With DFT-r2SCAN, we obtain for Al6 As3 N2 P1 [P3m1] an E_form of -0.6 eV per atom.
Calculations on Ca8N2P2TeSe [Amm2] with DFT-PBEsol (remark: doubtful: the cell and its end members may not have kept one structure) yield an E_mix (ref. Ca4NPTe and Ca4NPSe, both Cmcm) of 2.434 meV atom⁻¹.
Calculations on Au2 Cd1 S4 Sn1 [I-42m] with DFT-r2SCAN yield a volumetric mass density of 6.472 g/cm3, an average nearest-neighbor distance of 2.474 Å, an a-axis length of 5.789 Å, a lattice constant c of 11.54 Å and an Au-site bond length averaged over the 4 nearest neighbours of 2.503 Å.
Calculations on Au1 Hf1 Ti2 [P4/mmm] with DFT-r2SCAN yield a density of electronic states g(E) within roughly 0.2 eV on either side of the Fermi level of 0.936 states/eV per atom and an average Fermi velocity of 2.327 10⁵ m/s.
Calculations on La2 Mn1 Ru3 [R-3m] with DFT-PBEsol yield a volumetric mass density of 9.739 g/cm3, an average nearest-neighbor distance of 2.783 Å, an a-axis length of 5.446 Å, a lattice constant c of 12.67 Å and a Mn-site bond length averaged over the 6 nearest neighbours of 2.632 Å.
With DFT-PBEsol, we obtain for La1 Sc1 Se2 [R3m] a softest optical mode frequency at q = 0 (negative if unstable) of 122.8 cm^-1, an ab-plane electron-phonon resistivity at room temperature of 27.87 μΩ cm, a phonon-limited resistivity along the c axis at room temperature of 55.45 μΩ cm, an electron-phonon coupling constant λ of 0.184 and an electron mean free path at room temperature of 10.46 nm.
Calculations on ordered BeSe0.5Te0.5 [I-42d] (+1.5% (100) biaxial strain) with DFT-r2SCAN yield a softest optical mode frequency at q = 0 (negative if unstable) of 116.0 cm^-1, a mean clamped-ion dielectric constant of 6.296 and a directionally averaged long-wavelength refractive index of 2.509.
With DFT-HSE06, we obtain for LaAuGaAl2 [Imm2] a density of electronic states g(E) within roughly 0.2 eV on either side of the Fermi level of 0.217 states/eV per atom.